DFT results

[DFT-r2SCAN] CaCu5 (No. 191): cell volume per atom = 14.7 Å³ per atom